rev-vdW-DF2 gives atomic H adsorbed on Al-terminated γ-TiAl(110) precovered with 13.9 N per nm² (1.37 nm² cell) (remark: the surface itself rearranges; the layer has a lower arrangement that the search missed; may include a further rebuilding of the surface) an adsorption-induced work function shift Δφ of -0.16 eV and a maximum harmonic vibrational wavenumber of the adsorbate of 1318 1/cm.